Computed values

formula & symmetry & case & method & remark & result \\
\hline
AuAl & P2$_{1}$/m & (0 1 0) surface, 8.7 Å film & PBE & - & E$_{surf}$ 1.0 J/m2 \\
Al$_{5}$P$_{3}$As$_{2}$ & R3m & Sn$_{As}$ (site 1 of 2), 1 in 8 & AM05 & doubtful: the moment doesn't fit the electron count, so bands are partly filled on this k-mesh & M$_{tot}$ per cell 0.556 μ_B; largest atomic spin magnetic moment 0.193 μ_B \\
Sc$_{4}$AlInN$_{6}$ & Pm & - & WC & doubtful & direction-averaged hole mass m$_{h}$ (harmonic mean) 0.642 m₀ \\
Ge$_{3}$Si$_{3}$N$_{8}$ & Pm & neutral Va$_{Si}$ (site 1 of 3), 28-atom cell, from the pure elements & rev-vdW-DF2 & doubtful: it includes the strain energy of another functional's geometry & defect formation energy 11.5 eV \\